DFT results

DFT-LDA run on Ti6Ni7Al16 (space group Fm-3m), neutral Ni vacancy (site 2 of 2), 29-atom cell, from the pure elements (remark: doubtful: it includes the strain energy of another functional's geometry) finished: formation enthalpy = 2.6 eV
HSE run on In₂Ga₃P₃As₂ (space group #160), neutral vacant Ga site (site 1 of 3), 40-atom supercell, referenced to the pure elements (remark: doubtful: it includes the strain energy of another functional's geometry) finished: formation enthalpy = 4.0 eV
PET-OMAD-S (machine-learned potential) run on Sr₄PtAg (space group #123), neutral Pt interstitial, 24-atom supercell, referenced to the pure elements finished: formation enthalpy = -1.8 eV
GGA-PBEsol run on Zr₆BiSb (space group #200), neutral vacant Sb site, 32-atom supercell, referenced to the pure elements finished: formation enthalpy = 4.6 eV